1. amorphous Ga-Zn oxide (Ga:Zn = 5:1), O atom (bonded to 3 Ga; 3.52 Å from the defect) at an O vacancy holding two H (charge 0; as two H on metals; the missing O was bonded to 2 Ga and 2 Zn; nearest metals Zn at 1.8 Å, Ga at 2.0 Å, Ga at 2.1 Å, Zn at 2.3 Å and Ga at 3.3 Å): HSE06 on r²SCAN geometries (remark: such values missed their lab check; a learned potential made the glass; the sign means little, as η is near 1) quadrupole coupling C_Q of ¹⁷O -4.25 MHz
2. low quartz (silicon dioxide), Bi incorporated on the Si sublattice (Bi(Si)), in its lowest form at each charge: DD-r²SCAN (remark: not checked against measurements) lowest principal value of the elastic dipole (positive if it expands the crystal) (charge +1, Fermi level at the valence band top) -2.3 eV, middle principal value of the elastic dipole (positive if it expands the crystal) (charge +1, Fermi level at the valence band top) 1.8 eV, highest principal value of the elastic dipole (positive if it expands the crystal) (charge +1, Fermi level at the valence band top) 3.8 eV